wurtzite ZnO [P63mc], Mg on Zn's site next to Sn on Zn's site, charge +1, spin 1/2, about Cs symmetry, nucleus: Zn with 4 O at 1.94 to 2.04 Å, 3.31 Å from the atom with the most spin, mean of 2 alike by HSE (remark: probably depends on the cell's size) => quadrupole coupling eQVzz/h of ⁶⁷Zn 14.0 MHz, field-gradient asymmetry η 0.36, net spin on the atom (in its Voronoi cell) 0.012 electrons, net s spin on the atom (in its PAW sphere) 0.004 electrons, net p spin on the atom (in its PAW sphere) 0.001 electrons
H-terminated Si0.5Ge0.5(100)-(2×1) with one H per dimer atom, etch step (*Si)GeH3 + H(g) → *Si• + GeH4(g) (H• breaking the last Ge-Si back bond, from the Ge side; once the site has reacted with 2 H2), site Ge initially bonded to H (1.53 Å), H (1.53 Å), H (1.54 Å) and Si (2.40 Å), breaking the 2.40 Å bond, 1.22 nm² cell by RPBE//r2SCAN+rVV10 (remark: not checked against measurements; may include the relief of strain in an etched pit; one random arrangement of the alloy) => reaction energy (from the separated reactants to the separated products) -2.00 eV, reaction energy (from the separated reactants to the adsorbed products, before desorption) -1.81 eV, desorption energy of the gaseous product -0.19 eV
orthorhombic (Pca2_1) Hf0.5Zr0.5O2(001) ferroelectric capacitor with Ti-terminated TiN(111) electrodes at zero bias, 8 cation planes thick, ordered alloy, rock-salt TiN strained to fit the film, abrupt single-domain model, polarization counted from cubic fluorite, polarized from bottom to top, with one added H atom between cation planes 6 and 7 from the bottom, one per 79 Å², neutral cell, planes counted from the interface that the polarization points away from by r2SCAN+rVV10 (remark: not checked against measurements; the film became distorted at an interface) => mean cation Bader charge in cation plane 7 2.62 e, mean cation Bader charge in cation plane 8 1.94 e
AlSc [No. 221], Zr-on-Al substitution by RPBE on r2SCAN geometries (remark: not checked against measurements) => solution energy (against bulk Zr and bulk Al) 0.55 eV
Al-terminated Al3Ti(110) with 17.1 Al per nm² preadsorbed plus adsorbed atomic H, in-plane cell area 1.4 nm² by rev-vdW-DF2 => net Bader charge on the adsorbate -0.83 e, work function change on adsorption -0.05 eV, highest harmonic wavenumber of the adsorbate 1048 cm-1
trimolybdenum silicide [No. 223], Au_i migration by r²SCAN (remark: not checked against measurements) => migration barrier (in all three dimensions) 1.41 eV, solution energy at the highest saddle (against bulk Au) 8.90 eV
(EtCp)2Ru adsorbed on clean Rh(111), molecular adsorbate, areal density 1.01 nm⁻² by rev-vdW-DF2 (remark: the same calculation in r2SCAN+rVV10 missed its lab check; partly dissociated, with a bond stretched by over 18%) => adsorption energy (negative if bound) -2.37 eV
IrSi [Pnma], dissolved Re, rich limits set by the pure elements or spontaneous vacancies, ignoring other compounds by PBEsol on r2SCAN geometries (remark: the same calculation in r2SCAN missed its lab check) => equilibrium activation energy of diffusion by Ir vacancies, from its most stable site (Ir-rich) 4.81 eV, equilibrium activation energy of diffusion by Ir vacancies, from its most stable site (Si-rich) 3.36 eV
interfacial Mg at coincident Cu(111)/W(110), A = 1.11 nm² per solute, coincidence lattice of 10:8 surface meshes, azimuthal rotation 5.3°, W strained by -0.3% and -2.3% by RPBE (remark: the same calculation in r2SCAN missed its lab check; an idealized interface, with no sites tried inside the W; the conductor would break within itself first) => Rice-Wang change in the work of separation per solute atom (negative if embrittling) (solute on the W fracture surface) -0.16 eV
amorphous Ga-Zn oxide (Ga:Zn = 1:2), Ga atom (bonded to 5 O at 1.91 to 1.99 Å), defect-free, quenched sample 6 by r2SCAN with semicore states (remark: such values missed their lab check; a learned potential made the glass) => quadrupole coupling C_Q of ⁷¹Ga 11.6 MHz
silicon (100) surface in the 2×1 reconstruction with one hydrogen atom bonded to each dimer atom, C atom (in C9H24HfN3; bonded to 3 H and N; one of 3 alike) of the adsorbed product of the step Si-H* + Hf(NEtMe)4 → Si-Hf(NEtMe)3* + HNEtMe, surface coverage 0.85 nm⁻² by r2SCAN ΔSCF on r2SCAN+rVV10 geometries (remark: not checked against measurements; the product may have lower forms) => core-level C 1s binding-energy shift (relative to C bonded to 3 H and N in gaseous Hf(NEtMe)4, a mean over 4 such atoms) -0.42 eV, initial-state part of the C 1s shift (relative to C bonded to 3 H and N in gaseous Hf(NEtMe)4, a mean over 4 such atoms) 0.96 eV, final-state (screening) part of the C 1s shift (relative to C bonded to 3 H and N in gaseous Hf(NEtMe)4, a mean over 4 such atoms) -1.38 eV
bare (0001)-oriented Ru, band of the C-H stretch of CH3 bonded to N (the 5th highest in wavenumber of 7 such; 2 modes per cell) at the reacting site after the step Ta(NMe2)5 → Ta(NMe2)4* + NMe2*, in-plane cell area of 1.0 nm² by r2SCAN+rVV10 (remark: such values missed their lab check in r2SCAN+rVV10; the product may have lower forms) => harmonic wavenumber (intensity-weighted mean) 2897 cm-1, anharmonic wavenumber (Morse estimate) 2774 cm-1, harmonic wavenumber with D in place of H 2090 cm-1